DFT results

Q: What does LAK on r2SCAN geometries give for an O atom (bonded to 3 In and 1 Zn; 3.91 Å from the defect) at interstitial H (charge -1; as H on metal; nearest metals Ga at 1.6 Å, Zn at 1.8 Å, Zn at 2.9 Å, Zn at 3.2 Å and Zn at 3.3 Å) in non-crystalline InGaZnO₄ (remark: such values missed their lab check; a learned potential made the glass; the structure isn't a minimum in HSE06; usually not the lowest form at this charge)?
A: The quadrupole coupling C_Q of ¹⁷O is 3.03 MHz.